HfZrN2 (10-11) surface (space group R-3m), terminated by half a plane of N, with Zr beneath | r2SCAN meta-GGA | work function: 3.41 eV
RbPaS3 (space group Pm-3m), point defect Rb_i | r2SCAN+rVV10 with HSE06 band edges (remark: further charges may be stable) | (+/0) charge transition level above the VBM: 1.72 eV | (+/0) charge transition level below the CBM: 0.40 eV